formula & system & functional & remark & result \\
\hline
interstitial oxygen in low-density amorphous InGaZnO$_4$ (5.53 g/cm³) & at a site where it rests at charge 0 as a peroxide ion, with O bonded to Zn at 2.00 Å, In at 2.12 Å, Zn at 2.35 Å, In at 2.64 Å, and O bonded to In at 2.09 Å, Fermi level at the conduction band minimum, against ½O2 & DD-PBE0 & a learned potential made the glass; not checked against measurements, and a related check on crystals missed; one site in one model & E$_f$ (q = 0) 1.10 eV; E$_f$ (q = -2) -2.92 eV \\
gas-phase dissociative ionization e⁻ + ZrF3(NMe2) → ZrF3 + NMe2⁺ + 2 e⁻ & - & B2GP-PLYP-D3(BJ)//ωB97X-D3(BJ) & not checked against measurements; a ground state's spin is unsure; the ion is taken intact, though it has a lower isomer & thermodynamic threshold (T = 0 K) 12.77 eV \\